Simulation summary

PdCu2 (C2/m), at 8 GPa by PBEsol (remark: without LO-TO splitting) -> highest zone-center phonon frequency 274 cm-1
Ta3Ir2NiZnAl2 (Amm2) by PBEsol (remark: without LO-TO splitting) -> highest zone-center phonon frequency 338 cm-1
InGaBi2 (I-42d) by r2SCAN (remark: without LO-TO splitting) -> highest zone-center phonon frequency 179 cm-1
Cs2SrPb2Se4 (C2/m) by PBEsol (remark: without LO-TO splitting) -> highest zone-center phonon frequency 176 cm-1
TiRh2Al3 (P4/mmm) by PBEsol (remark: without LO-TO splitting) -> highest zone-center phonon frequency 397 cm-1
NiAu (P4/nmm), at 4 GPa by PBEsol (remark: without LO-TO splitting) -> highest zone-center phonon frequency 249 cm-1
TiWCoCu (Pmmm) by HISS (remark: without LO-TO splitting) -> highest zone-center phonon frequency 357 cm-1
Ca5Se4Te (I4/m), biaxially strained by -2% in the (001) plane by PBEsol (remark: without LO-TO splitting) -> highest zone-center phonon frequency 232 cm-1